With transition-state theory on ωB97M-V//r2SCAN+rVV10, we obtain for H2O adsorbed on a full inhibitor layer of bis(dimethylamino)dimethylsilane (bound by SiMe2(NMe2)2 + H* → SiC4H12N* + C2H7N; 1.8 per nm²) on a-Al2O3 (7.2 OH/nm²) (supercell area 1.11 nm², p_gas = 10 Pa) (remark: r2SCAN+rVV10 missed its lab check on layers' densities and losses; one patch of a glass that a learned potential made; the slab has a lower form) a log10 of the equilibrium fractional coverage by the intact molecule, ignoring reactions (250 °C) of -4.9.

With HISS + transition-state theory with r2SCAN prefactors, we obtain for H at an interstitial site in amorphous In-Ga-Zn oxide (In:Ga:Zn = 1:4:1 at. ratio) (174-atom supercell, sample 5) (remark: a learned potential made the glass; the activation energy is too high, to judge by measurements; the highest saddle's energy is only estimated) a log10 of the defect's diffusivity in cm²/s (at 300 °C, Fermi level at the conduction band minimum, with trapping at charge -1) of -15.3.

Calculations on one H2 molecule in amorphous Si3N4 (at one cell's lowest site, centred 2.55 Å from the nearest atom of the undisturbed glass, closest contact H to N 2.20 Å, at rest) with r2SCAN+rVV10 (remark: a learned potential made the glass; for the intact gas, which may also react with the glass) yield a harmonic wavenumber of the guest with the glass held still (highest mode) of 4200 cm-1, a harmonic wavenumber of the guest with the glass held still (2nd highest mode) of 650 cm-1, a harmonic wavenumber of the guest with the glass held still (3rd highest mode) of 610 cm-1, a harmonic wavenumber of the guest with the glass held still (4th highest mode) of 510 cm-1, a harmonic wavenumber of the guest with the glass held still (5th highest mode) of 420 cm-1 and a harmonic wavenumber of the guest with the glass held still (6th highest mode) of 270 cm-1.

With LAK on r2SCAN geometries, we obtain for an O atom (bonded to 1 In, 1 Ga and 1 Zn; 2.87 Å from the defect) at interstitial H (charge -1; as H on metal; nearest metals Ga at 1.6 Å, Ga at 2.1 Å, Zn at 3.3 Å, In at 3.3 Å and Ga at 3.3 Å) in amorphous InGaZnO4 (remark: such values missed their lab check; a learned potential made the glass; usually not the lowest form at this charge) a quadrupole coupling C_Q of ¹⁷O of 4.55 MHz.